Simulation summary

compound	space group	system	functional	remark	result
orthorhombic LiNa5S6	Amm2, #38	+1.6% biaxial strain in the (010) plane	HSE06@PBE	-	calculated minimum direct energy gap 2.695 eV
cubic Co4NbW	F-43m, #216	+3% uniaxial strain along [001], other dimensions held	PBEsol	-	calculated band gap Eg 0.00 eV
orthorhombic AuCuSn2	Imm2, #44	-1% biaxial strain in the (010) plane	PBEsol	-	unit-cell edge length a 4.185 angstrom; lattice constant b 21.27 angstrom; c 7.276 angstrom; calculated density 10.21 g/cm3; mean nearest-neighbour distance 2.656 angstrom; shortest Au–X distance (X in the first shell) 2.648 angstrom
monoclinic C2N2NbTi5	C2, #5	-2% biaxial strain in the (001) plane	PET-OMat-S (machine-learned potential)	-	cell volume per atom 11.6 A^3/atom
3R-WS2	R3m	-2.25% biaxial strain in the (0001) plane	LDA	-	electron band mass 0.44 m₀
hexagonal MoO4W	P-6m2, #187	-	rev-vdW-DF2	-	cell volume per atom 11.5 A^3/atom
trigonal Te	P3121	-1% uniaxial strain along [1-100]	PBE+D3(BJ)	-	average strain perpendicular to the loading direction 0.284 %
cubic CoGe	Pm-3m, #221	spins alternating (111) planes	LDA	-	maximum atom-resolved spin moment 0.000 Bohr magnetons
tetragonal CdCeCuO4	I4mm, #107	-	r²SCAN	-	E_f -2.04 eV per atom
WMoCo6	P-6m2	+2% uniaxial strain along [11-20], other dimensions held	EAM (force field)	-	energy relative to the unstrained structure -41.57 meV/atom; uniaxial stress (tension positive) -6.532 GPa
tetragonal BiCl6Cs2In	P4/mmm, #123	-	MACE-MPA-0 (machine-learned potential)	without LO-TO splitting	highest phonon wavenumber at q = 0 (without LO–TO splitting) 230 1/cm
GeSSe	P3m1	-0.8% biaxial strain in the (0001) plane	PBE+D3(BJ)	-	energy relative to the unstrained structure 1.281 meV/atom; mean in-plane stress σ∥ (positive = tensile) -1.206 GPa
trigonal C4Ge2Si3Sn3	P3m1, #156	-0.5% uniaxial strain along [1-100]	rev-vdW-DF2	-	unit-cell edge length a 3.343 angstrom; c 20.74 angstrom; calculated density 5.224 g/cm3; mean nearest-neighbour distance 2.083 angstrom; shortest C–X distance (X in the first shell) 1.793 angstrom; distance from carbon to the furthest atom in its first coordination sphere 2.096 angstrom
orthorhombic Ag3Si2Zn3	Pmm2, #25	-	r²SCAN	-	cell volume per atom 15.8 A^3/atom
monoclinic Cs2HfS3	P21/m, #11	-	PBEsol	-	unit-cell edge length a 8.268 angstrom; lattice constant b 3.852 angstrom; c 10.81 angstrom; calculated density 5.252 g/cm3; mean nearest-neighbour distance 2.757 angstrom; β (conventional cell) 97.08 deg
trigonal BaCa2F6	P-3m1, #164	on the lattice of SrCa2F6	HSE03	-	calculated minimum direct energy gap 8.980 eV